nickel disilicide (NiSi₂) (space group Fm3̄m), C1 (fluorite) structure, fully relaxed tensile deformation in the [110] direction by r2SCAN → separation of the nickel–silicon neighbours most extended by the load at 0% applied tensile strain 2.331 angstrom, separation of the nickel–silicon neighbours most extended by the load at 1% applied tensile strain 2.338 angstrom, separation of the nickel–silicon neighbours most extended by the load at 2.5% applied tensile strain 2.349 angstrom, separation of the nickel–silicon neighbours most extended by the load at 5% applied tensile strain 2.370 angstrom, separation of the nickel–silicon neighbours most extended by the load at 7.5% applied tensile strain 2.396 angstrom, separation of the nickel–silicon neighbours most extended by the load at 10% applied tensile strain 2.427 angstrom